the reaction Pt(CH3)(cod)* → Pt(CH3)* + cod* on Pt(111) (cod: 1,5-cyclooctadiene) was studied in optB88-vdW//rev-vdW-DF2 (remark: this method puts whole depositions too far uphill), where its ΔE<sub>rxn</sub> (species adsorbed separately) equals 0.15 eV.